Calculations on the band of the bend of CH bonded to two C and Hf (the 4th highest in wavenumber of 5 such; 2 modes per cell) at the reacting site before the step O-Hf(C5H5)(OH)2* + H2O → O-Hf(OH)3* + CpH (earlier: HfCp(NMe2)3 binds at O-H and loses NMe2 as HNMe2, then H2O replaces the grafted group's NMe2 with OH, releasing HNMe2 (twice)) on α-cristobalite SiO2(101) slab bearing 4.9 single silanols (≡Si-OH) per square nanometer of surface (cell area 1.6 nm²) with r2SCAN+rVV10 (remark: not checked against measurements) yield an infrared intensity (per cell, field normal to the surface) of 2.1 km/mol.